According to r2SCAN+rVV10 shifted to the HSE06 gap, UO₂I (#63) has a refractive index along the a axis at 589 nm of 2.27, an index of refraction along b at a wavelength of 589 nm of 2.88 and a refractive index n in the crystallographic c direction at λ = 589 nm of 2.97.

At the r²SCAN level, AlCr₄Se₈ (#216) shows a Cr local moment of 2.85 μB.

According to r²SCAN, the 237Np Mössbauer parameters of Na₄PaNp₃N₈ (#166) has a Np Mössbauer isomer shift with respect to NpAl₂ of -27 mm/s.

According to r²SCAN, Ca₂Pt₂Au (#15) has an elastic stiffness constant C44 of 31.9 GPa, an elastic stiffness constant C55 of 37.6 GPa, an elastic stiffness constant C66 of 30.0 GPa, an elastic stiffness constant C15 of -13.5 GPa, an elastic stiffness constant C25 of 5.1 GPa and an elastic stiffness constant C35 of -3.7 GPa.